According to DFT-r2SCAN, Al4Fe (Im-3m, No. 229) has a maximum on-site magnetic moment of 1.72 Bohr magnetons, a magnetization of 0.25 T, a Fermi-level spin polarization magnitude of 70 % and a lowest energy among non-FM spin configurations, referenced to FM of 252 meV per magnetic atom.

At the G0W0 with spin-orbit coupling level, Zn2CdMg2Te5 (I-4m2, No. 119) shows a calculated energy band gap of 2.45 eV.

At the DFT-r2SCAN level, Zr4C2O (C2/m, No. 12) shows a formation energy of -1.43 eV per atom.

According to DFT-r2SCAN, orthorhombic perovskite lanthanum scandate has a formation energy of -3.85 eV per atom.

According to DFT-r2SCAN, Bi (P6/mmm) has a net magnetization of 0.00 μB/atom.

At the r²SCAN+rVV10 level, SnCaSe2 (I41/amd, No. 141) shows a density of 4.95 g/cm3 and a cohesive energy per atom of 4.14 eV per atom.

According to DFT-r2SCAN, Ti4CO (R-3m, No. 166) has a γ (most stable face and termination) of 1.37 J m-2 and a work function of the most stable termination of the lowest-energy surface of 3.75 eV.

According to r²SCAN+rVV10, ReAlGe (I4mm) has a net magnetization of 0.00 μB/atom.

At the r²SCAN+rVV10 level, the (100) surface of pentafluorophenylsilver (AgC6F5) (Cmcm, No. 63) shows a surface energy per unit area of 0.15 J m-2.

At the r²SCAN+rVV10 level, BeCd4Se5 (I-4, No. 82) shows a minimum energy separation to the next conduction band for states near the CBM of 2.95 eV, an electron effective mass in the lightest direction of 0.13 m_0, a heaviest principal electron mass of 0.14 m_0, a splitting between the spin-up and spin-down conduction band minima of 0.00 eV, a vertical energy gap from the conduction band edge to the next band up of 3.12 eV and a smallest energy separation to the next band among states near the valence band maximum of 0.00 eV.

According to DFT-r2SCAN, In2CoZr6 (P-62m, No. 189) has a mean energy for a set of vacant lattice sites of 2.14 eV.

According to DFT-r2SCAN, the (111) surface of Ga3ZnTi4 (Fmmm, No. 69) has a surface energy per unit area of 2.01 J m-2.

At the r²SCAN, against HSE06's band edges level, a Pt_Y center in β-yttrium trifluoride shows a donor ionization energy of 7.02 eV, an acceptor ionisation energy (E_A − E_V) of 4.24 eV, a depth ΔE of the deepest defect level from the closer of E_c and E_v of 4.24 eV, a defect-related photoluminescence (PL) peak energy of 3.68 eV and a classical capture barrier of 1.45 eV.

According to r²SCAN+rVV10, Mg6Se5S (C2/m) has an atomic volume of 19.8 Å3/atom.

According to DFT-r2SCAN, FeCo8 (I4/mmm) has an atomic volume of 11.0 Å3/atom.

According to DFT-r2SCAN, the (221) surface of Pd5Mn3 (Cmmm, No. 65) (remark: on (221), S next to Mn, H to Pd) has a r²SCAN barrier height ΔE‡ for dissociating adsorbed H2S of 0.09 eV and an energy of the H2S dissociation transition state with the r2SCAN functional of -0.371 eV.

At the r²SCAN+rVV10 level, the (010) surface of perovskite barium uranate(IV) (Pnma, No. 62) (remark: may be polar) shows a surface energy per unit area of 0.90 J m-2.

At the DFT-HSE06 level, MoBe8Sn4Si3As16 (I-4) shows a calculated energy band gap of 1.18 eV.

According to DFT-r2SCAN, Au3Zn (Pm-3m) has a formation energy of -0.12 eV per atom.

At the DFT-r2SCAN level, GaMg6Li (Amm2, No. 38) shows a bulk modulus K of 39 GPa.

At the DFT-r2SCAN level, the (10-14) surface of Er2CO (R-3m, No. 166) shows a non-dissociative H2 adsorption energy with the r2SCAN functional of -0.15 eV.

According to DFT-HSE06, Lu8Y7MoO32 (Cm, No. 8) has a calculated energy band gap of 2.32 eV.

At the DFT-r2SCAN level, HfTi3As2 (I4mm) (remark: −2.84 eV on another face) shows an OH adsorption energy (r2SCAN) of -2.249 eV.

At the DFT-r2SCAN level, barium metasilicate (BaSiO3) (P21/c, No. 14) shows an ion-clamped dielectric constant (r²SCAN) of 2.95.